First-principles data

formula, symmetry, system, method, remark, result, measured
Al₃RuTa₂, R-3m, -, LAK, -, N(E) within ~0.2 eV of E_F 0.672 states/eV per atom, -
Al₅As₃Sb₂, Imm2, +1% isotropic strain within the (001) plane, r2SCAN meta-GGA, -, "lowest optical phonon frequency at Γ (imaginary shown as negative) 64.32 1/cm; direction-averaged lattice contribution to the thermal conductivity at 300 K 36.56 W/(m·K); κ_l,avg (300 K, no isotope scattering) 37.26 W/(m·K)", -
SiGe, P-3m1, -, MS2, -, mean atomic volume 21.3 Å^3/atom, -
CdMgRb₂F₆, Fm-3m, -, vdW-DF-C09, -, lowest optical phonon frequency at Γ (imaginary shown as negative) 64.94 1/cm, -
PdTlRbF₃Br, Pm, +1% isotropic strain within the (001) plane, evGW0@r²SCAN, -, theoretical E_g 4.68 eV, -
ZnGeN₂, I-42d, -, PBE0, -, theoretical direct band gap 3.674 eV, ZnGeN2 (Pna21): band gap = 3.3 eV (approximate value)
AuCoPd2As2, P-4m2, -, TM, -, total magnetic moment per atom 0.24 μB per atom, -
MgZn5O6, P31m, -, r²SCAN+D4, -, harmonic mean of the directional hole effective masses 0.729 mₑ, -
HfZrSe2Te2, Cm, +3% biaxial strain in the (100) plane, r²SCAN+D3(BJ), -, strain energy 16.38 meV atom⁻¹; direction-averaged in-plane stress σ_ip (positive for tension) 3.079 GPa, -
Pd₅Ge, C2/m, -, r2SCAN meta-GGA, -, mean atomic volume 14.9 Å^3/atom, -
ZnPd₂Sr, R-3m, -, r2SCAN meta-GGA, -, resistivity ρ at 300 K 7.3 μΩ cm, -
PtB, P4/nmm, -, r2SCAN meta-GGA, doubtful, resistivity ρ at 300 K 16.4 μΩ cm, -
YInSc₂N₄, C2/m, -, r2SCAN meta-GGA, -, "lowest optical phonon frequency at Γ (imaginary shown as negative) 121.8 1/cm; direction-averaged lattice contribution to the thermal conductivity at 300 K 9.745 W/(m·K); κ_l,avg (300 K, no isotope scattering) 9.750 W/(m·K)", -
Bi₄Sr₄Rb₃K, I4mm, +2.4% isotropic strain within the (001) plane, AM05, -, theoretical E_g 0.55 eV, -
AlPt₂Lu₂, Immm, -, r2SCAN meta-GGA, -, mean atomic volume 19.7 Å^3/atom, -
alpha-IrV, -, "[010] axis strained by +2.4%, remaining dimensions unchanged", r2SCAN meta-GGA, without LO-TO splitting, highest phonon wavenumber at q = 0 (without LO–TO splitting) 336 1/cm, -
GaAl₃Mg₄As₄O₄, P1, -, r2SCAN meta-GGA, -, mean atomic volume 16.7 Å^3/atom, -
AgPdSc, Fmm2, -, HSE06 hybrid DFT, -, mean atomic volume 17.9 Å^3/atom, -
TlGeI₃, R-3, -, PET-OMat-S (machine-learned potential), -, lowest optical phonon frequency at Γ (imaginary shown as negative) 18.57 1/cm, -
VWSe₂Te₂, P3m1, -, rVV10, -, theoretical E_g 0.00 eV, -
Al₆GaSb₄As₃, R3m, -, HSE06 hybrid DFT, -, theoretical E_g 0.95 eV, -
Cu₇Si, Fm-3m, -, r²SCAN+SOC, -, heat of formation -0.04 eV/atom, -
CaZnSn, P63/mmc, -, DFT (PBEsol), -, mass per unit volume 5.233 g cm⁻³; average nearest-neighbor distance ⟨d_NN⟩ 2.851 Å; lattice constant a 4.557 Å; unit-cell edge length c 7.911 Å; average nearest-neighbor distance at the 3-coordinate Sn site 2.631 Å, -
Cd2BeZnS2Se2, Pm, -, HLE16, -, theoretical E_g 2.83 eV, -
Ag₂ScNaCl₆, R3, -, DFT-LDA, doubtful, CBM effective mass 2.28 mₑ, -
HgPb₂STe₂, P-3m1, -, PET-OMat-S (machine-learned potential), -, single-crystal elastic constant C11 45.05 GPa; single-crystal elastic constant C12 55.17 GPa; single-crystal elastic constant C13 35.08 GPa; single-crystal elastic constant C33 58.17 GPa; single-crystal elastic constant C44 -20.35 GPa, -
AlInSi2S6, Cm, -1.2% uniaxial strain along [100], HSE06+D3(BJ), without LO-TO splitting, highest phonon wavenumber at q = 0 (without LO–TO splitting) 608 1/cm, -
Ge2RuNbO6, R3, -, r2SCAN meta-GGA, -, total magnetic moment per atom 0.10 μB per atom, -
TiHfSe₃Te, P3m1, -, rVV10, -, heat of formation -1.02 eV/atom, -
ZnRbP, P6₃/mmc, -, HSE06 hybrid DFT, -, theoretical direct band gap 1.451 eV, -
Al₄NAs₂Bi, I-4, -, MS-PBEl, doubtful: it includes the strain energy of another functional's geometry, heat of formation -0.36 eV/atom, -
Pt₅Pd₃, Amm2, -, EAM (force field), -, bulk modulus K 263 GPa, -